{"compound": "C5H6N2O5", "space_group": "P-1", "method": "HSE12s", "calculated minimum vertical band gap [eV]": 3.842, "hole effective mass (harmonic mean over directions) [mₑ]": 2.133}
{"compound": "palmierite-type Ba3Nb2O8", "space_group": "R-3m", "system": "biaxially strained by +1% in the (0001) plane", "method": "r2SCAN0", "calculated minimum vertical band gap [eV]": 7.290}
{"compound": "CaTiN2", "space_group": "P3m1", "method": "GGA-PBEsol", "calculated minimum vertical band gap [eV]": 2.090}
{"compound": "Rb2CaSn2Se4", "space_group": "C2/m", "method": "GGA-PBEsol", "calculated minimum vertical band gap [eV]": 0.761}
{"compound": "ZrPt2Se6", "space_group": "C2/m", "system": "+2.4% biaxial strain in the (001) plane, other dimensions held", "method": "GW (G0W0@HSE06)", "calculated minimum vertical band gap [eV]": 1.490}
{"compound": "Na2LaInSe4", "space_group": "P2/m", "system": "constrained to the Na2LaBiSe4 lattice", "method": "r2SCAN0", "calculated minimum vertical band gap [eV]": 2.206}
{"compound": "MgZnPbTiO6", "space_group": "R3", "method": "B1WC", "calculated minimum vertical band gap [eV]": 3.314}
{"compound": "silicon monotelluride", "space_group": "C2", "method": "HISS", "calculated minimum vertical band gap [eV]": 1.327}